When w-BN (space group P63mc) (+1.5% biaxial strain in the (0001) plane) is calculated with WC, the mh* (harmonic average over directions) is 0.704 m₀. When W3MoSi8 (space group Cmmm) (+1% biaxial strain in the (100) plane) is calculated with PET-MAD-S 1.6 (machine-learned potential), the volume is 14 Å3/atom. When FeNi₃ (space group C2/m, no. 12) ((001) biaxial strain, ε∥ = +1%, ε⊥ = 0) is calculated with EAM (force field), the E_strain is 2.479 meV/atom and the mean in-plane stress (negative in compression) is 3.485 GPa. When BrS (space group Aea2, no. 41) is calculated with rev-vdW-DF2 (remark: doubtful), the mh* (harmonic average over directions) is 0.995 m₀. We ran GGA-PBEsol on ordered ZnTe₀.₅S₀.₂₅Se₀.₂₅ (space group Amm2, no. 38) and found that its unit-cell parameter a is 4.098 Å, its cell length b is 8.199 Å, its c lattice constant is 11.53 Å, its density is 5.383 g/cm3, its mean distance to the closest neighbouring atom is 2.445 Å and its shortest bond length from Te to its first coordination sphere is 2.578 Å. When CuH₂NaS₂ (space group Pccm, no. 49) is calculated with PBE+D3, the calculated smallest direct gap is 1.666 eV. When Hg₅MgS₃Se₃ (space group P3m1, no. 156) is calculated with PET-MAD-S 1.6 (machine-learned potential), the formation enthalpy is -0.5 eV per atom. When ordered Hf₀.₇₅Zr₀.₂₅O₂ (space group I4̄2m, no. 121) is calculated with revPBE (remark: doubtful: it includes the strain energy of another functional's geometry), the relative energy vs. Pmm2 ordering is 0.095 meV/atom.